First-principles data

formula & symmetry & case & expt. & method & remark & result \\
\hline
intermetallic YGaAl2 & P4/mmm, #123 & In on the Al site (In_Al), 1 out of 16 & - & HISS+SOC & - & density of states N(E) averaged over approximately EF ± 0.4 eV 0.288 states/eV per atom \\
barium copper sulfide BaCu2S2 & I4/mmm, #139 & - & BaCu2S2 (α, Pnma): band gap 2.3 eV & mBJ & doubtful & theoretical width of the largest electronic gap close to EF 1.118 eV \\
Ag2CdSnS2Se2 & P1, #1 & - & - & DFT (PBEsol) & - & mean atomic volume 25.4 Å3/atom \\
WMo3Se5Te3 & P1, #1 & I on the Te site (I_Te) (next to 2 Mo and 1 W), 1 out of 6 & - & rVV10 & doubtful: it relaxed to a cell whose proportions differ from the given one's by over 8% & ΔE_sub 0.62 eV \\
Pd6SiSb2 & P-62m & - & - & r2SCAN meta-GGA & - & unit-cell parameter a 6.908 Å; cell length c 3.590 Å; ρ_calc 10.19 g cm⁻³; nearest-neighbor distance averaged over all atoms 2.550 Å; minimum distance between any two atoms 2.463 Å \\
strontium ruthenium cobalt germanide Sr2RuCo3Ge4 & C222, #21 & Al on the Ge site (Al_Ge) (next to 4 Co), 1 out of 12 & - & r2SCAN meta-GGA & - & density of states N(E) averaged over approximately EF ± 0.4 eV 0.537 states/eV per atom \\
Zr2Ni2GaSb & I-42d & - & - & SevenNet-l3i5 (machine-learned potential) & - & elastic stiffness coefficient c44 26.53 GPa; Poisson's ratio from the Hill-averaged bulk and shear moduli 0.370; longitudinal wave velocity of the polycrystalline aggregate 4.854 km s⁻¹; transverse wave speed cT in a polycrystalline solid 2.206 km s⁻¹; Debye temperature from elastic wave velocities 278.7 K \\
W3Se2Te4 & P-6m2, #187 & neutral W vacancy defect (Vac_W) (next to 6 Se), 36 atoms per supercell, pure elements as reference & - & r2SCAN+rVV10 & - & formation energy E_f 4.53 eV \\
SrIr2Si2 & I4/mmm & - & - & HSE12 & - & theoretical bandgap energy 0.00 eV \\
ordered FrBr0.8I0.2 & Immm, #71 & - & - & HSE06 hybrid DFT & - & theoretical lowest direct bandgap 4.476 eV \\
Ni4ZnAl & C2/m & (100) surface, 11.5 Å film & - & DFT-LDA & doubtful: it includes the strain energy of another functional's geometry & surface energy per unit area 2.74 J m⁻² \\
Ag2Fe2Rh8AlGa3 & I4/mmm & - & - & PBEsol+DMFT & - & theoretical bandgap energy 0.00 eV \\
intermetallic La2Pt3NiIn2 & P3m1, #156 & (11-20) face, 4.6 Å thick layer & - & DFT (PBEsol) & - & theoretical bandgap energy 0.00 eV \\
intermetallic Ag2CuIn4 & C2/m, #12 & (001) face, 5.4 Å thick layer & - & DFT-LDA & doubtful: it includes the strain energy of another functional's geometry & surface energy per unit area 0.80 J m⁻² \\
InGa3N4 & I-42m & (100) surface, 11.6 Å film & - & r2SCAN+rVV10 & - & ionization energy 4.53 eV \\
Zr2SOH2Br2 & Pm, #6 & - & - & rMS-RPBEl & doubtful: it includes the strain energy of another functional's geometry & mixing energy relative to ZrSHBr and ZrOHBr in the R3m structure -7.186 meV atom⁻¹ \\
strontium manganese fluoride SrMn2F6 & P-31m, #162 & - & - & PET-OMat-S (machine-learned potential) & - & mean atomic volume 15.9 Å3/atom \\
ordered Zr0.75Ti0.25Te2 & C2/m, #12 & neutral Te vacancy defect (Vac_Te) (site 1 of 4), 24 atoms per supercell, pure elements as reference & - & optB88-vdW & doubtful: it includes the strain energy of another functional's geometry & formation energy E_f 2.84 eV \\
A15 V3Sn & Pm-3n & Cr substituting for Sn, 1 in 8 & - & OFR2 & - & density of states N(E) averaged over approximately EF ± 0.4 eV 1.232 states/eV per atom \\
Sc2HfIr2 & P-3m1 & - & - & PET-OMAD-S (machine-learned potential) & - & elastic stiffness coefficient c44 63.94 GPa; Poisson's ratio from the Hill-averaged bulk and shear moduli 0.333; longitudinal wave velocity of the polycrystalline aggregate 4.337 km s⁻¹; transverse wave speed cT in a polycrystalline solid 2.169 km s⁻¹; Debye temperature from elastic wave velocities 270.0 K \\
vacancy-ordered double perovskite K2OsBr6 & - & - & - & LAK & - & density of states N(E) averaged over approximately EF ± 0.4 eV 0.406 states/eV per atom; degree of spin polarisation around EF -99.99 %; largest local spin magnetic moment μ_spin 1.663 μB \\
LaFe3Ge2 & P63/mmc & neutral O interstitial, 36-atom cell & - & HSE12 & doubtful & total magnetic moment per cell 49.28 μB \\
potassium aluminum niobium oxide KAl2NbO6 & C2/c, #15 & (001) face, 8.5 Å thick layer & - & HISS+SOC & - & theoretical bandgap energy 5.07 eV \\
hexagonal La2O3 & - & - & - & HSE06 hybrid DFT & - & GH 41.51 GPa; Young's modulus E in the Hill approximation 111.9 GPa; elastic stiffness coefficient c11 215.2 GPa; elastic stiffness coefficient c12 127.3 GPa; elastic stiffness coefficient c13 83.51 GPa; elastic stiffness coefficient c33 138.2 GPa \\